Calculated properties

CHCHCCHCCH adsorbed on Rh(100) by rev-vdW-DF2 -> shortest interfacial C–Rh bond, adsorbate C to surface Rh 1.98 Å, longest intra-adsorbate C-C bond length 1.47 Å